{"formula": "antipolar Pbca phase of HfO2 with 12.5% Ce substitution on the cation sublattice", "case": "lattice-matched to the polar phase's (111) plane under 0% biaxial strain, own minimum-energy orientation, cation disorder from a single Hf28Ce4O64 SQS", "xc": "r2SCAN+rVV10", "crystal volume per cation-sublattice site [Å3]": 34.04, "mean of the two in-plane normal stresses (positive in tension) [GPa]": 1.3}
{"formula": "ordered Hf0.5Zr0.5O2", "sg": "Pc, #7", "case": "substitutional magnesium impurity at the hafnium site next to an interstitial hydrogen atom (Mg(Hf)–H(i)), total spin moment of 0 μB in the +1 charge state and 1 μB in the 0 charge state", "xc": "HISS", "remark": "one charge is never the lowest (negative U); this method missed its lab check", "(+/0) thermodynamic transition level above the valence band edge [eV]": 2.18, "(+/0) thermodynamic transition level below the conduction band edge [eV]": 4.31}
{"formula": "TiF3(ads) → TiF2(ads) + F(ads) on C54-TiSi2(131) (Si/Ti termination, a < b < c)", "xc": "RPBE//rev-vdW-DF2", "remark": "this method puts whole depositions too far uphill", "surface reaction energy ΔE, each adsorbate in its own cell [eV]": 0.02}
{"formula": "added chlorine atom in amorphous Ta75Si25", "case": "in a single cell, at the most stable site, nearest Ta atoms at 2.35, 2.38, 2.38, 2.40, 2.47, 2.48 Å, bare DFT energy without ZPE", "xc": "RPBE on rescaled r2SCAN geometries", "remark": "not checked against measurements; the glass itself settled at a site, which makes this unsure; a most stable site has a host atom moved to another place, and a lower one may have been missed; a learned potential made the glass", "absorption energy per atom at the most stable site relative to Cl2 gas [eV]": 1.05}